Computed values

Within r2SCAN on r2SCAN+rVV10 geometries, a surface Al atom (bonded to 2 F and 2 O; 1.6 Å below the surface's top heavy atom; one of 7 alike) of fluorinated α-Al2O3(0001), with 5.1 terminal F and 5.1 bridging F per nm² is found to have a Bader charge of Al (ground state) of 2.50 e and a Bader charge of Al (with the core hole, counting its charge) of 3.02 e.